Calculated properties

Task: estimate the r2SCAN meta-GGA result for CsHgGaF$_{6}$ (P312).
Answer: effective mass of electrons 0.79 m_0

Task: estimate the HSE06 hybrid DFT result for Ca$_{2}$ScTaO$_{6}$ (P4/mmm).
Answer: theoretical lowest direct bandgap 3.389 eV